Ti2Co3Sn [P-3m1] by r²SCAN → mass density 7.88 g cm⁻³, signed distance to the hull of all other phases (positive above) -2 meV per atom, E_coh 4.85 eV atom⁻¹, N(EF) 0.15 per eV per atom
Li₆NiCl₈ [Fm3̄m, cubic] by r2SCAN+U → net spin moment 0.00 μ_B/atom